First-principles data

compound & symmetry & method & result \\
\hline
C$_{9}$H$_{8}$Br$_{2}$O$_{3}$ & No. 4 & r2SCAN+rVV10 & mean Bader effective charge Q$_{B}$ of C 0.26 e; mean Bader effective charge Q$_{B}$ of H 0.14 e; mean Bader effective charge Q$_{B}$ of O -1.15 e; mean Bader effective charge Q$_{B}$ of Br 0.01 e \\
Co$_{2}$TaTe$_{3}$ & No. 11 & r2SCAN+rVV10 & mean Bader effective charge Q$_{B}$ of Co -0.04 e; mean Bader effective charge Q$_{B}$ of Ta 1.33 e; mean Bader effective charge Q$_{B}$ of Te -0.42 e \\
Pd5Pt2Au & C2/m & r2SCAN & mean Bader effective charge Q$_{B}$ of Pd 0.09 e; mean Bader effective charge Q$_{B}$ of Pt -0.18 e; mean Bader effective charge Q$_{B}$ of Au -0.10 e \\
CuCoCrO$_{4}$ & No. 91 & r2SCAN+U & mean Bader effective charge Q$_{B}$ of Cu 1.37 e; mean Bader effective charge Q$_{B}$ of Co 1.40 e; mean Bader effective charge Q$_{B}$ of Cr 1.90 e; mean Bader effective charge Q$_{B}$ of O -1.17 e \\
Cu8Sn & I4/mmm & r2SCAN & mean Bader effective charge Q$_{B}$ of Cu -0.04 e; mean Bader effective charge Q$_{B}$ of Sn 0.30 e \\
Y$_{3}$Zn$_{3}$Al & No. 12 & r2SCAN & mean Bader effective charge Q$_{B}$ of Y 1.51 e; mean Bader effective charge Q$_{B}$ of Zn -1.51 e; mean Bader effective charge Q$_{B}$ of Al -0.02 e \\
Ag$_{3}$GaAl$_{2}$ & No. 59 & r2SCAN & mean Bader effective charge Q$_{B}$ of Ag -0.54 e; mean Bader effective charge Q$_{B}$ of Ga -0.11 e; mean Bader effective charge Q$_{B}$ of Al 0.86 e \\
TiPt$_{7}$Si$_{2}$ & No. 139 & r2SCAN & mean Bader effective charge Q$_{B}$ of Ti 1.73 e; mean Bader effective charge Q$_{B}$ of Pt -0.70 e; mean Bader effective charge Q$_{B}$ of Si 1.60 e \\
Pa$_{9}$O$_{2}$N$_{14}$ & No. 147 & r2SCAN & mean Bader effective charge Q$_{B}$ of Pa 2.65 e; mean Bader effective charge Q$_{B}$ of O -1.27 e; mean Bader effective charge Q$_{B}$ of N -1.52 e \\
BaRh$_{2}$In$_{9}$ & No. 191 & r2SCAN & mean Bader effective charge Q$_{B}$ of Ba 1.29 e; mean Bader effective charge Q$_{B}$ of Rh -1.01 e; mean Bader effective charge Q$_{B}$ of In 0.08 e \\
MgCu2Zn6 & Immm & r2SCAN & mean Bader effective charge Q$_{B}$ of Mg 1.56 e; mean Bader effective charge Q$_{B}$ of Cu -0.10 e; mean Bader effective charge Q$_{B}$ of Zn -0.23 e \\
PaO$_{2}$Br & No. 63 & r2SCAN+rVV10 & mean Bader effective charge Q$_{B}$ of Pa 2.95 e; mean Bader effective charge Q$_{B}$ of O -1.18 e; mean Bader effective charge Q$_{B}$ of Br -0.59 e \\
Sc$_{2}$ZrZn$_{8}$ & No. 71 & r2SCAN & mean Bader effective charge Q$_{B}$ of Sc 1.47 e; mean Bader effective charge Q$_{B}$ of Zr 1.40 e; mean Bader effective charge Q$_{B}$ of Zn -0.54 e \\
Bi$_{3}$ScTi$_{3}$O$_{12}$ & No. 7 & r2SCAN & mean Bader effective charge Q$_{B}$ of Bi 2.00 e; mean Bader effective charge Q$_{B}$ of Sc 2.12 e; mean Bader effective charge Q$_{B}$ of Ti 2.31 e; mean Bader effective charge Q$_{B}$ of O -1.25 e \\
Y$_{5}$Ru$_{4}$Zn & No. 123 & r2SCAN & mean Bader effective charge Q$_{B}$ of Y 1.50 e; mean Bader effective charge Q$_{B}$ of Ru -1.61 e; mean Bader effective charge Q$_{B}$ of Zn -1.06 e \\
Ba2VSe3F2 & Pnma & r2SCAN & mean Bader effective charge Q$_{B}$ of Ba 1.61 e; mean Bader effective charge Q$_{B}$ of V 1.44 e; mean Bader effective charge Q$_{B}$ of Se -0.98 e; mean Bader effective charge Q$_{B}$ of F -0.86 e \\
Chevrel-phase BiMo$_{6}$Se$_{8}$ & - & r2SCAN & mean Bader effective charge Q$_{B}$ of Bi 1.14 e; mean Bader effective charge Q$_{B}$ of Mo 0.83 e; mean Bader effective charge Q$_{B}$ of Se -0.76 e \\
CaAgAl4 & C2/m & r2SCAN & mean Bader effective charge Q$_{B}$ of Ca 1.37 e; mean Bader effective charge Q$_{B}$ of Ag -1.98 e; mean Bader effective charge Q$_{B}$ of Al 0.15 e \\
PbC$_{12}$N$_{4}$H$_{10}$Br$_{2}$ & No. 2 & r2SCAN+rVV10 & mean Bader effective charge Q$_{B}$ of Pb 1.23 e; mean Bader effective charge Q$_{B}$ of C 0.28 e; mean Bader effective charge Q$_{B}$ of N -1.07 e; mean Bader effective charge Q$_{B}$ of H 0.09 e; mean Bader effective charge Q$_{B}$ of Br -0.64 e \\
BaNiSbH$_{2}$ & No. 194 & r2SCAN & mean Bader effective charge Q$_{B}$ of Ba 1.35 e; mean Bader effective charge Q$_{B}$ of Ni -0.04 e; mean Bader effective charge Q$_{B}$ of Sb -0.48 e; mean Bader effective charge Q$_{B}$ of H -0.41 e \\
Mg$_{5}$Rh$_{6}$P & No. 71 & r2SCAN & mean Bader effective charge Q$_{B}$ of Mg 1.59 e; mean Bader effective charge Q$_{B}$ of Rh -1.29 e; mean Bader effective charge Q$_{B}$ of P -0.17 e \\
BaPd4As6 & C2/c & r2SCAN & mean Bader effective charge Q$_{B}$ of Ba 1.37 e; mean Bader effective charge Q$_{B}$ of Pd -0.24 e; mean Bader effective charge Q$_{B}$ of As -0.07 e \\
K$_{2}$TlRuCl$_{6}$ & No. 2 & r2SCAN+rVV10 & mean Bader effective charge Q$_{B}$ of K 0.88 e; mean Bader effective charge Q$_{B}$ of Tl 0.76 e; mean Bader effective charge Q$_{B}$ of Ru 1.21 e; mean Bader effective charge Q$_{B}$ of Cl -0.62 e \\
SrCaRh$_{2}$In$_{4}$ & No. 38 & r2SCAN & mean Bader effective charge Q$_{B}$ of Sr 1.32 e; mean Bader effective charge Q$_{B}$ of Ca 1.38 e; mean Bader effective charge Q$_{B}$ of Rh -1.22 e; mean Bader effective charge Q$_{B}$ of In -0.07 e \\